DFT results

formula, symmetry, case, theory, remark, electron effective mass [m_0]
Pb3O4, Pbam, "+1% uniaxial strain along [100], other dimensions held", SOGGA11, -, 0.57
Zn3In2Se6, "R3, #146", +2.25% uniaxial strain along [11-20], WC, -, 0.10
RaAgSF, "P4/nmm, #129", -, DFT-r2SCAN, -, 0.31
ordered GeSe0.25Te0.75, "Pm, #6", +0.8% uniaxial strain along [100], rev-vdW-DF2, doubtful: the gap is so narrow that the bands may be inverted, 0.56
Zn2Ga3AlO8, "R-3m, #166", -, DFT (LDA), -, 0.27
Pb3Cd2S5, I4/mmm, "+1.5% biaxial strain in the (100) plane, other dimensions held", DFT-HSE06, doubtful, 0.28
Cd2LuSbO6, C2/m, on the lattice of Ca2LuSbO6, AM05, -, 0.22
LiICl2, "P63/mmc, #194", at 0.5 GPa, rSCAN, -, 0.53
CdTaNO2, "P4mm, #99", -, TASK, -, 0.34
Cs2Rb2Mg4Sb3As, "I4mm, #107", -, MVS, -, 0.33
gallium(III) sulfide (Ga2S3), "I41md, #109", "+2% uniaxial strain along [001], other dimensions held", PBEsol+D3, -, 0.28
Na2UO4, Pbam, +1.5% shear strain between [010] and [100], DFT-r2SCAN, doubtful, 9.25